First-principles data

Compound	System	Functional	Remark	log k (base 10, k in s⁻¹) for the surface reaction from the adsorbed state at 250 °C
dried amorphous SiO2, with strained, exposed Si and 1.4 free OH per nm²	reaction SiH3Me → SiCH5* + H* (SiH3Me = methylsilane), 1.45 nm² cell, gas at 10 Pa	transition-state theory on ωB97M-V//r2SCAN+rVV10	r2SCAN+rVV10 missed its lab check on sticking probabilities; one patch of a glass that a learned potential made; the slab has a lower form; with estimated vibrations	6.5